Calculated properties

Calculations on Hf(i) diffusion in rutile SnO2 (#136) (net charge +4) with r2SCAN yield a migration barrier (along [0 0 1]) of 1.22 eV and a upper bound on the migration barrier (in all three dimensions) of 1.76 eV.
Calculations on P(i) diffusion in α-quartz SiO2 (singly negative) with RPA+ on r²SCAN's orbitals (remark: this method missed its lab check) yield a migration barrier (along [0 0 1]) of 1.38 eV.
With r²SCAN+rVV10 on a learned potential's paths, we obtain for Se migration by the interstitial mechanism in LaY3Se6 (P21/m) (path: the easiest) a migration barrier of 0.47 eV.
With HSE06, we obtain for In migration by the interstitial mechanism in HfO2 (P21/c) (monoclinic, charge +3) a migration barrier (within the (-1 0 2) plane) of 2.35 eV.
Calculations on diffusion of the As(P)-V(P) complex in InP (singly positive) with HSE06 (remark: this method missed its lab check) yield a migration barrier (in all three dimensions) of 2.49 eV.
With HSE06, we obtain for Co(i) diffusion in tetragonal SrTiO3 (#140) (doubly positive, unpaired electrons: 1) (remark: The search reached its limit of time before it had tried every likely hop, so a lower path is likelier than usual; If the spin changes on the way, to 3 unpaired electrons, the barrier in r2SCAN could be as low as 1.56 eV; If the spin changes on the way, to 3 unpaired electrons, the barrier in HSE06 could be as low as 1.48 eV) a migration barrier (in all three dimensions) of 1.88 eV.
With r2SCAN, we obtain for Cu migration by the interstitial mechanism in TiO2 (P42/mnm) (rutile, charge +2, unpaired electrons: 1) a migration barrier (along [0 0 1]) of 0.30 eV and a upper bound on the migration barrier (in all three dimensions) of 1.34 eV.
With HSE06, we obtain for F(i) diffusion in hexagonal La2O3 (#164) (singly negative) a migration barrier (within the (0 0 1) plane) of 0.94 eV.